First-principles data

r2SCAN meta-GGA run on CeSi2 in I41/amd, (110) surface, 10.0 Å film (remark: doubtful: the average over energy may be far from the value at the Fermi level itself, and can even change the other way) finished: electronic density of states near the Fermi level (within about 0.2 eV) = 1.672 states/eV per atom
r2SCAN meta-GGA run on MgTi2C in R-3m, (11-20) surface, 6.1 Å film finished: electronic density of states near the Fermi level (within about 0.2 eV) = 0.952 states/eV per atom